Computed values

| formula | space group | system | functional | remark | surface energy [J/m²] |
|---|---|---|---|---|---|
| monoclinic SrCaMgSi<sub>2</sub>O<sub>7</sub> | P2<sub>1</sub> | (10-2) slab | DFT-r2SCAN | perhaps lowered by a distortion | 1.1 |